Calculated properties

Ge-Si bond oxidation of the SiGe model cluster GeH2(OH)-SiH3 by aqueous peroxyacetic acid/HF, nonconcerted oxidation, 3 additional explicit H₂O, 1 M preformed etchant complex / ωB97M-V/C-PCM//B3LYP-D4 (remark: this method missed its lab check; ωB97M-V's barriers for Ge and SiGe are far above those from measured etch rates) / Gibbs energy barrier at 25 °C (largest rise from the reactants or any minimum reached first) 97.5 kJ/mol / log10 of the Eyring rate per bond in s⁻¹ (25 °C, 1 mol/L of preassociated etchant) -4.3